First-principles data

crystal, symmetry, theory, remark, result
AlCoW2Nb4, R-3m, HSE06, doubtful: it includes the strain energy of another functional's geometry, formation enthalpy -0.1 eV/atom
Br, C2/m, r²SCAN, doubtful, hole effective mass (harmonic mean over directions) 0.549 mₑ
Al2Cu2PtCoZr2, P-4m2, MACE-MPA-0 (machine-learned potential), without LO-TO splitting, maximum zone-center phonon frequency (no LO-TO splitting) 278 cm-1
Mo2HfSi3C6, P3m1, PBEsol, -, formation enthalpy 0.1 eV/atom